formula, system, functional, remark, result
Ge dangling bond (backed by two Si and one Ge) with added H near the interface of SiO2 on relaxed Si0.75Ge0.25(001), "0.9 Å deep in Si0.75Ge0.25, measured from interface 1", HSE, one site in one model, net spin magnetic moment in charge state 0 0.00 μB
Al2O3 glass, "reaction Al-O + H2S → Al-SH + H-O of one molecule with one Al-O bond, a single typical 1.82 Å bond between the attacked Al (bound to 5 O) and the leaving O (bound to 3 Al, angles to the bond 118° and 132°)", r²SCAN+rVV10, "barely checked against measurements; a learned potential made the glass; other bonds change too; probably about 0.2 eV too low, to judge by coupled cluster on molecules; the search is unsure in glasses with a metal; the attacked bond doesn't fully break; includes a lasting rearrangement of the glass", transition state energy ETS (referenced to the free gas and pristine glass) 4.42 eV
InGaZnO4 in the amorphous phase, "15 O atoms (those within 4 Å of the defect) at an O vacancy holding one H (charge +1; as H on metal; the missing O was bonded to 3 In; nearest metals In at 2.0 Å, In at 2.1 Å, In at 2.3 Å, Zn at 3.1 Å and In at 3.1 Å)", r²SCAN, "not checked against measurements; a learned potential made the glass; without the cell's charged background, about 0.2 eV higher per unit of positive charge", mean initial-state O 1s core-level shift (CLS) in binding energy vs. the same atoms without the defect -0.05 eV
rutile TiO2 with 2 Ti replaced by Al and 1 oxygen vacancy in a supercell of 16 formula units, "lowest arrangement found, (110) film strained 50% of the way to the lattice of RuO2, space group Cm, the ideal rutile cell's axes a ≤ b, single domain at 0 K and fixed strain", GGA-PBEsol, "the same calculation in r2SCAN+rVV10 missed its lab check; the rutile cell can't hold a distortion that may lower it; for one orientation of the dopants; the cell is polar, so this may be a frozen ferroelectric's response; undoped rutile TiO2 comes out much too soft", out-of-plane differential permittivity averaged over fields from −1 to +1 MV/cm 87.1; out-of-plane polarization change ΔP⊥ under a field of 1 MV/cm applied in the stiffer sense 7.37 μC/cm2; out-of-plane energy storage density at 1 MV/cm (stiffer polarity) 3.63 J/cm³